Computed values

Crystal	Symmetry	Case	Method	Result
FeCo3Pd4Ni6	No. 6	-	v2-sregTM	density of states within about 0.4 eV of the Fermi energy 1.103 states/eV per atom; DOS spin polarization near EF -68.55 %; maximum local spin moment 2.946 μ_B
Nb4Ru4CN3	Pmm2	-	r2SCAN+rVV10	density of states within about 0.4 eV of the Fermi energy 0.592 states/eV per atom; E − E(I4mm ordering) -3.427 meV/atom
NbSi2C3	No. 156	at 3 GPa	r2SCAN	density of states within about 0.4 eV of the Fermi energy 0.204 states/eV per atom
ZrMo6P4	P-6m2	-	TASK	density of states within about 0.4 eV of the Fermi energy 0.614 states/eV per atom
MgScAu4Zn2	No. 166	R-3m order with 100% unlike pairs	LDA	density of states within about 0.4 eV of the Fermi energy 0.359 states/eV per atom
Si3GeSn2	No. 156	-3% biaxial strain in the (0001) plane, other dimensions held	vdW-DF-cx	density of states within about 0.4 eV of the Fermi energy 0.174 states/eV per atom
CoNi2Cu3Sn6	No. 156	on the lattice of CoAu2Cu3Sn6	r2SCAN	density of states within about 0.4 eV of the Fermi energy 0.536 states/eV per atom
C18H8N4Te2	C2/m	-	r2SCAN+D3(BJ)-ATM	density of states within about 0.4 eV of the Fermi energy 0.123 states/eV per atom